Computed values

## As2Ca2O7 (C2, No. 5)
r2SCAN+rVV10 results
shear modulus: 36 GPa
Young's modulus: 95 GPa

## BiNaSe2 (R-3m, No. 166)
r2SCAN+rVV10 results
binding energy of a hydrogen-like donor: 3.7 meV
orbital radius of a hydrogen-like donor: 57.0 Å
static permittivity that screens a point charge: 35.6